Te-alloyed polar Pca2₁ HfO2 with Te on 12.5% of cation sites (fully relaxed Hf28Te4O64 supercell, one special quasi-random structure) was studied in DFT (LDA) (remark: not checked against measurements), where its Hill bulk modulus equals 222 GPa and its Hill shear modulus equals 110 GPa.
polar o-HfO2 with 18.8% of the cations replaced by Lu and 4.69% of the O sites left vacant as compensation (fully relaxed Hf26Lu6O61 supercell, one special quasi-random structure) was studied in DFT (r2SCAN) (remark: not checked against measurements; the polar phase is strongly distorted; a more distorted form of the stress-free polar phase is lower), where its Hill bulk modulus equals 206 GPa and its Hill shear modulus equals 88 GPa.
polar orthorhombic (Pca21) ZrO2 with Ti on 3.12% of the cation sites (stress-free, one quasi-random Zr31TiO64 cell) was studied in DFT (LDA) (remark: not checked against measurements), where its Hill bulk modulus equals 220 GPa and its Hill shear modulus equals 109 GPa.
HfO2 in the polar orthorhombic Pca2_1 structure with Y replacing 3.12% and Sc replacing 3.12% of the cations, charge-balanced by vacancies on 1.56% of the O sites (fully relaxed Hf30YScO63 supercell, one special quasi-random structure) was studied in hybrid DFT (HSE06) (remark: not checked against measurements), where its Hill bulk modulus equals 215 GPa and its Hill shear modulus equals 110 GPa.
monoclinic P21/c ZrO2 with 3.12% Ca substitution on the cation sublattice and, on the O sublattice, 1.56% charge-compensating plus 1.56% uncompensated vacancies (fully relaxed Zr31CaO62 supercell, one special quasi-random structure) was studied in r²SCAN+rVV10 (remark: not checked against measurements), where its Hill bulk modulus equals 163 GPa and its Hill shear modulus equals 86 GPa.
monoclinic (P21/c) ZrO2 with Y on 6.25% of the cation sites, Ge on 3.12% of the cation sites and compensating vacancies on 1.56% of the O sites (stress-free, one quasi-random Zr29Y2GeO63 cell) was studied in r²SCAN+rVV10 (remark: not checked against measurements), where its Hill bulk modulus equals 170 GPa and its Hill shear modulus equals 84 GPa.
Within DFT-PBEsol, polar orthorhombic (Pca21) Hf0.5Zr0.5O2 with Lu on 6.25% of the cation sites and Ta on 6.25% of the cation sites (fully relaxed Hf14Zr14Lu2Ta2O64 supercell, one special quasi-random structure) (remark: not checked against measurements) is found to have a Hill bulk modulus of 211 GPa and a Hill shear modulus of 107 GPa.
tetragonal (P42/nmc) ZrO2 with Be on 6.25% of the cation sites and compensating vacancies on 3.12% of the O sites (stress-free, one quasi-random Zr30Be2O62 cell) was studied in r²SCAN+rVV10 (remark: not checked against measurements), where its Hill bulk modulus equals 183 GPa and its Hill shear modulus equals 50 GPa.
polar orthorhombic (Pca21) Hf0.5Zr0.5O2 with Y on 12.5% of the cation sites and Nb on 12.5% of the cation sites (fully relaxed Hf12Zr12Y4Nb4O64 supercell, one special quasi-random structure) was studied in DFT (r2SCAN) (remark: not checked against measurements), where its Hill bulk modulus equals 181 GPa and its Hill shear modulus equals 100 GPa.
Within r²SCAN+rVV10, tetragonal (P42/nmc) ZrO2 with La on 6.25% of the cation sites, Y on 6.25% of the cation sites and compensating vacancies on 3.12% of the O sites (stress-free, one quasi-random Zr28La2Y2O62 cell) (remark: not checked against measurements) is found to have a Hill bulk modulus of 195 GPa and a Hill shear modulus of 69 GPa.
Hf0.5Zr0.5O2 in the polar orthorhombic Pca2_1 structure with Y replacing 3.12% and Sc replacing 3.12% of the cations, charge-balanced by vacancies on 1.56% of the O sites (fully relaxed Hf15Zr15YScO63 supercell, one special quasi-random structure) was studied in DFT (LDA) (remark: not checked against measurements), where its Hill bulk modulus equals 227 GPa and its Hill shear modulus equals 107 GPa.
Hf0.5Zr0.5O2 in the polar orthorhombic Pca2_1 structure with Y replacing 6.25% and Gd replacing 6.25% of the cations, charge-balanced by vacancies on 3.12% of the O sites (fully relaxed Hf14Zr14Y2Gd2O62 supercell, one special quasi-random structure) was studied in DFT-PBEsol (remark: not checked against measurements), where its Hill bulk modulus equals 200 GPa and its Hill shear modulus equals 85 GPa.